Task: estimate the BLYP result for Co2FeNi (11-20) (R3m, no. 160) (slab thickness = 7.4 Å).
Answer: total magnetic moment per atom 1.65 μ_B/atom

Task: estimate the DFT (PBEsol) result for CeRh2Sn2 (100) (P4/nmm, no. 129) (slab thickness = 8.8 Å).
Answer: total magnetic moment per atom 0.01 μ_B/atom

Q: What does hybrid DFT (HSE06) give for HgTm (Pm-3m, no. 221)?
A: The total magnetic moment per atom is 0.78 μ_B/atom.

Task: estimate the OFR2 result for CoOsV2 (P4/mmm, no. 123).
Answer: total magnetic moment per atom 0.64 μ_B/atom

Task: estimate the DFT (PBEsol) result for F6LiOs (R-3, no. 148).
Answer: total magnetic moment per atom 0.38 μ_B/atom

Task: estimate the HSE12s result for RuSnTiV (110) (F-43m, no. 216) (slab thickness = 4.4 Å).
Answer: total magnetic moment per atom 0.76 μ_B/atom

Task: estimate the hybrid DFT (HSE06) result for a (100) film of YNi2Sb2 (about 9 Å thick (on the ordered crystal's own axes), with Fe for the outermost Ni).
Answer: total magnetic moment per atom 0.33 μ_B/atom

Task: estimate the DFT (r2SCAN) result for Cu4MnSeTe3 (Cm, no. 8).
Answer: total magnetic moment per atom 0.39 μ_B/atom